DFT results

Calculations on the band of the Si-O stretch of OH bonded to Si (mixed with the motion of the slab's own bonds; the 2nd highest in wavenumber of 3 such; 2 modes per cell) at the reacting site after the step O-H* + HfCl4 → O-HfCl3* + HCl on a-SiO2 terminated by OH at an areal density of 4.1 nm⁻² (cell area 1.5 nm²) with rev-vdW-DF2 (remark: not checked against measurements; one small patch, and a learned potential made the glass; the product may have lower forms) yield an out-of-plane IR intensity per cell of 42 km/mol.